{"formula": "InGaZnO4", "sg": "P2/m", "case": "Se_O, Ga and Zn ordered in rows, charge +3, spin 1/2, on the O site with 1 Ga and 3 In at a mean 2.15 Å, about C1 symmetry, nucleus: Ga with 4 O at 1.81 to 1.93 Å and 1 Se at 2.63 Å, 2.63 Å from the atom with the most spin", "xc": "r2SCAN on HSE06 geometries", "remark": "this charge is never the stable one; the isotropic part lacks core polarization; in a test radical the isotropic part was over 25% off the all-electron value", "⁶⁹Ga isotropic hyperfine coupling [MHz]": -27.9, "anisotropic part (A∥ − a_iso)/2 of the ⁶⁹Ga hyperfine interaction [MHz]": 2.58}
{"formula": "amorphous ternary oxide containing indium and gallium in a mole ratio of 1 to 2", "case": "O atom (neighbours Ga at 1.80 Å (which has 4 O), Ga at 1.97 Å (5 O), In at 2.16 Å (6 O), In at 2.30 Å (5 O); 2.64 Å from the defect) at interstitial H (charge -1; as H on metal; nearest metals In at 1.9 Å, In at 1.9 Å, Ga at 2.7 Å, Ga at 2.8 Å and Ga at 3.3 Å)", "xc": "LAK ΔSCF on r2SCAN geometries", "remark": "not checked against measurements; a learned potential made the glass; usually not the lowest form at this charge; without the cell's charged background, about 0.2 eV higher per unit of positive charge", "O 1s BE shift vs. mean O BE of the defect-free film [eV]": 0.48}
{"formula": "beta-SiC", "case": "C_Si–H_i pair, charge-state-specific ground-state geometry", "xc": "r²SCAN", "remark": "not checked against measurements", "defect relaxation volume in charge state +1 at EF = E_VBM [Å³]": -3.5, "relaxation volume for q = +1, EF at the CBM [Å³]": -4.0, "sensitivity of the defect formation energy to biaxial tensile strain in the (001) plane, charge state +1, electron chemical potential at the VBM [meV/%]": 67, "dE_f/dε for uniaxial stress ∥ [110] (ε > 0 in tension, q = +1, EF = E_VBM, min. over orientations) [meV/%]": -41, "max. dE_f/dε over orientations (uniaxial stress ∥ [110], tensile ε > 0, q = +1, EF = E_VBM) [meV/%]": 112}
{"formula": "tetragonal PbTiO3(001) thin film (space group P4mm) with platinum (001) top and bottom electrodes shorted together", "case": "17 cation planes thick, ending in TiO2, fcc Pt strained to fit the film, abrupt single-domain model, with Hf in place of all the outermost cations at its top interface, polarized toward the top interface, at the interface that the polarization points toward", "xc": "r2SCAN+rVV10", "remark": "not checked against measurements", "areal density of Hf(film)–Pt(electrode) contacts [per nm²]": 26.6, "minimum Hf(film)–Pt(electrode) interatomic distance d_min [angstrom]": 3.03, "average contact length d_avg from hafnium in the film to platinum in the electrode [angstrom]": 3.03}